First-principles data

At the DFT (r2SCAN) level, V3Ir3Ge2Si (space group P-62m, #189) shows a cell volume per atom of 14.5 Å³ per atom.
At the WC level, V2CoMg (space group F-43m, #216) shows a net spin moment of 0.71 μB per atom.
At the r²SCAN+rVV10 level, C18H12N4 (space group P-1, #2) (+1.5% biaxial strain in the (001) plane) shows a computed energy gap of 1.82 eV.
At the PET-MAD-S 1.6 (machine-learned potential) level, Ga3AlN4 (space group P3m1, #156) (-1.6% uniaxial strain along [0001]) shows a cell volume per atom of 11.0 Å³ per atom.
At the DFT-PBEsol level, SnGeS2 (space group P4/mmm, #123) shows a formation energy per atom of -0.33 eV atom⁻¹.
According to OFR2, α-Sr2VO4 (space group I4/mmm) (-1% biaxial strain in the (100) plane) has a net spin moment of 0.13 μB per atom.
According to DFT-PBEsol, Fe2Rh3Ge (space group P-3m1, #164) (on the lattice of Fe2Co3Ge) has a net spin moment of 1.19 μB per atom.
At the hybrid DFT (HSE06) level, WO3 (space group Pbcn, #60) (+3.6% uniaxial strain along [001]) shows a computed minimum vertical band gap of 2.786 eV. As measured, unstrained WO3 (P21/c) has a smallest direct gap of 3.5 eV (direct optical gap, photoelectrochemical).
According to r²SCANh, CsKTl2Se4 (space group I4, #79) (remark: doubtful: it includes the strain energy of another functional's geometry) has an energy relative to the I422 ordering with 100% unlike pairs of -2.468 meV/atom.
At the DFT (r2SCAN) level, HgBeP (space group P63/mmc, #194) shows a cell volume per atom of 17.9 Å³ per atom.
According to DD-RSH-CAM, C20H14N2O8 (space group P-1, #2) (at 2 GPa) has a computed energy gap of 4.01 eV.
At the MACE-MPA-0 (machine-learned potential) level, BaRh2Sn (space group P63/mmc) shows a cell volume per atom of 25.5 Å³ per atom.